{"formula": "Au1 O3 Sb1", "sg": "C2/m", "case": "antisite gold on the antimony sublattice, reservoirs: phases into which the host would decompose", "xc": "r²SCAN with HSE06 band edges", "remark": "The perfect crystal gains by a distortion that a defect or a carrier set off in another calculation, so it is probably unstable at 0 K, and these numbers are for the undistorted form", "formation energy with Fermi level at valence band top (charge 0) [eV]": 1.35, "formation energy with Fermi level at valence band top (charge -1) [eV]": 1.77}
{"formula": "P42/mnm MoO2(101) on Cmc21 Si2N2O(100)", "xc": "r²SCAN+rVV10", "remark": "this method failed a lab check: work of separation", "work of separation [J/m²]": 2.96}
{"formula": "Na3NpO4(OH)2", "sg": "Fdd2", "case": "electrons", "xc": "r²SCAN + spin-orbit coupling", "remark": "The undoped crystal's own electrons and holes change the coefficient by 10 μV/K or more up to 10¹⁸ per cm³ at 600 K and up to 10²⁰ at 900 K, and the second set's often at heavier doping and lower temperature too. Those values, of which some even have their sign reversed, hang on the gap, and on giving electrons and holes the same relaxation time. r2SCAN usually makes a gap too narrow. HSE06 gives these bands a gap of 3.14 eV; The electrons are so heavy that they may hop rather than move in bands, which the calculation assumes", "Seebeck coefficient at 900 K (doping 1e+20 per cm³) [μV/K]": -407, "Seebeck coefficient at 900 K (doping 1e+21 per cm³) [μV/K]": -215}
{"formula": "C12H7ClFN3", "sg": "P-1", "xc": "r²SCAN+rVV10 shifted to the HSE06 gap", "Abbe number": 9.7}
{"formula": "(As0.9Sb0.1)2Te3", "sg": "R-3m", "case": "configurationally random alloy", "xc": "DFT-HSE06", "calculated band gap [eV]": 0.65}
{"formula": "F6 Fr1 Po1", "sg": "R-3m", "xc": "DFT-r2SCAN", "electron density of states mass [m_e]": 4.7, "effective density of conduction states at 300 K [per cm³]": 2.6e+20, "hole mass [m_e]": 21, "hole density of states mass [m_e]": 17, "effective density of valence states at 300 K [per cm³]": 1.7e+21}
{"formula": "Ir1 Nb14 Ta1", "sg": "Cmmm", "xc": "DFT-r2SCAN", "quadrupole coupling size (Ir) [MHz]": 57.2, "highest NQR line (Ir) [MHz]": 30.4}
{"formula": "Br2 H1 La1", "sg": "P63/mmc", "case": "conduction-band electrons", "xc": "HSE06 + spin-orbit coupling", "highest power factor over relaxation time (300 K) [×10¹⁰ W/(m K² s)]": 7.6, "highest power factor over relaxation time (600 K) [×10¹⁰ W/(m K² s)]": 30, "highest power factor over relaxation time (900 K) [×10¹⁰ W/(m K² s)]": 53}
{"formula": "C22H20N4O6", "sg": "P-1", "xc": "r²SCAN+rVV10 shifted to the HSE06 gap", "Abbe number": 11}
{"formula": "Ca1 Ir1 Zn3", "sg": "Cmcm", "xc": "DFT-r2SCAN", "quadrupole coupling size (Ir) [MHz]": 731, "highest NQR line (Ir) [MHz]": 376}
{"formula": "interface between amorphous Sr0.7Y0.3O1.15 and GaN", "xc": "DFT-r2SCAN", "remark": "a learned potential made the glass", "insulator density [g/cm³]": 4.418, "insulator's optical permittivity": 3.392}
{"formula": "Co2 Mg2 Si1", "sg": "P4/mbm", "xc": "r²SCAN + spin-orbit coupling", "magnetic anisotropy constant [MJ/m³]": 0.14, "magnetic anisotropy energy [meV per magnetic atom]": 0.031}
{"formula": "Ca2 Ir1 Mg1 O6", "sg": "C2/m", "xc": "DFT-r2SCAN", "field gradient Vzz (Ir) [×10²¹ V/m²]": 2.18, "field gradient's asymmetry (Ir)": 0.96, "quadrupole coupling size (Ir) [MHz]": 43.0, "highest NQR line (Ir) [MHz]": 24.6}
{"formula": "Er1 In1 Pt4", "sg": "F-43m", "xc": "DFT-r2SCAN", "field gradient Vzz (Pt) [×10²¹ V/m²]": -31.4, "field gradient's asymmetry (Pt)": 0.00}
{"formula": "Ga3 Ir2 La1", "sg": "Cmcm", "xc": "DFT-r2SCAN", "quadrupole coupling size (Ir) [MHz]": 318, "highest NQR line (Ir) [MHz]": 167}
{"formula": "Al1 Pd3 Ti2", "sg": "P2/m", "xc": "DFT-r2SCAN", "magnetisation [T]": 0.21, "spin polarisation at Fermi level [%]": 14}
{"formula": "Cr1 Mg1 Pt6", "sg": "P4/mmm", "xc": "r²SCAN + spin-orbit coupling", "orbital moments (spins along c, Cr) [μB]": 0.094, "orbital moments (spins along a, Cr) [μB]": 0.097}
{"formula": "tetragonal NbAs(001) on a rhombohedral Al4C3(0001) substrate", "xc": "r²SCAN+rVV10", "shortest distance across [Å]": 2.95, "interface dipole [eV]": 0.33}
{"formula": "Fe5 Pt1 Ti6", "sg": "Cmmm", "xc": "DFT-r2SCAN", "field gradient Vzz (Pt) [×10²¹ V/m²]": 2.31, "field gradient's asymmetry (Pt)": 0.54}
{"formula": "Co3 Zn5", "sg": "Fmmm", "xc": "r²SCAN + spin-orbit coupling", "magnetic anisotropy constant [MJ/m³]": 0.92, "magnetic anisotropy energy [meV per magnetic atom]": 0.19}
{"formula": "Fe1 Pd2 Pt9", "sg": "P4/mmm", "xc": "r²SCAN + spin-orbit coupling", "magnetic anisotropy constant [MJ/m³]": -1.02, "magnetic anisotropy energy [meV per magnetic atom]": -1.1}
{"formula": "Al2 Ba1 S2 Se2", "sg": "Cccm", "xc": "r²SCAN+rVV10 and r²SCAN", "hole polaron mass [m_e]": 2.1}
{"formula": "Co9 Nb2 W1", "sg": "P4/mmm", "xc": "r²SCAN + spin-orbit coupling", "magnetic anisotropy constant [MJ/m³]": 0.037, "magnetic anisotropy energy [meV per magnetic atom]": 0.0036}
{"formula": "Al1 Ca1 H5", "sg": "P21/c", "case": "conduction-band electrons", "xc": "r²SCAN + spin-orbit coupling", "Seebeck coefficient at 900 K (doping 1e+21 per cm³) [μV/K]": -59}
{"formula": "Ca2 Pt1 Zn5", "sg": "Cmcm", "xc": "DFT-r2SCAN", "field gradient Vzz (Pt) [×10²¹ V/m²]": 22.5, "field gradient's asymmetry (Pt)": 0.45}
{"formula": "Cs3NaHg2Cl8", "sg": "P-3m1", "xc": "r²SCAN+rVV10", "quadrupole coupling size (Hg) [MHz]": 189, "highest NQR line (Hg) [MHz]": 94.6}
{"formula": "Ba2 Cu1 Zn1", "sg": "P63/mmc", "xc": "r²SCAN+rVV10", "net moment [μB/atom]": 0.00}
{"formula": "As1 Ba1 Bi1 O6", "sg": "P312", "xc": "DFT-r2SCAN", "rms displacement along one axis at 0 K (Ba) [Å]": 0.039, "rms displacement along one axis at 0 K (Bi) [Å]": 0.029, "rms displacement along one axis at 0 K (As) [Å]": 0.035, "rms displacement along one axis at 0 K (O) [Å]": 0.058}
{"formula": "Au1 Cl1 Cs1 Rb1", "sg": "R3m", "xc": "r²SCAN+rVV10", "field gradient Vzz (Au) [×10²¹ V/m²]": 1.85, "field gradient's asymmetry (Au)": 0.00, "quadrupole coupling size (Au) [MHz]": 24.5, "highest NQR line (Au) [MHz]": 12.2}
{"formula": "Au1 Na1 Se2", "sg": "P21/c", "xc": "DFT-r2SCAN", "field gradient Vzz (Au) [×10²¹ V/m²]": 20.6, "field gradient's asymmetry (Au)": 0.22}
{"formula": "Fe1 Ni2 Se4", "sg": "C2/m", "xc": "DFT-r2SCAN", "spin wave stiffness [meV Å²]": 1090, "exchange stiffness [pJ/m]": 6.1}
{"formula": "Ag1 Ba2 Mg1", "sg": "R3m", "xc": "r²SCAN+rVV10", "net moment [μB/atom]": 0.00}